First-principles data

1. Ba1 Pb1 Se4 Sn2 (P2/m): r²SCAN+rVV10 conduction-band effective mass 0.16 m_0